Calculated properties

## B4Ca2CoIr2Rh2 [Fmmm, orthorhombic]
r2SCAN results
interband part of Im ε(ω) at a photon energy of 3 eV: 12
interband part of Im ε(ω) at a photon energy of 5 eV: 7.3

## RhAu2Ga8 [C2/m]
r2SCAN results
interband part of Im ε(ω) at a photon energy of 3 eV: 14
interband part of Im ε(ω) at a photon energy of 5 eV: 5.4

## RuIBr2 [Amm2]
r2SCAN+rVV10 results
interband part of Im ε(ω) at a photon energy of 3 eV: 4.9
interband part of Im ε(ω) at a photon energy of 5 eV: 3.7

## La3Ni3Si7 [Amm2, orthorhombic]
r2SCAN results
interband part of Im ε(ω) at a photon energy of 0.5 eV: 72
interband part of Im ε(ω) at a photon energy of 0.75 eV: 39
interband part of Im ε(ω) at a photon energy of 1 eV: 34
interband part of Im ε(ω) at a photon energy of 1.25 eV: 33
interband part of Im ε(ω) at a photon energy of 1.5 eV: 29
interband part of Im ε(ω) at a photon energy of 2 eV: 20